beta-Si3N4 (space group P63/m), interstitial Si, charge -3, spin 1/2, about C3h symmetry by r2SCAN on HSE06 geometries → N↑ − N↓ summed over all N atoms 0.30 electrons, N↑ − N↓ summed over all Si atoms 0.70 electrons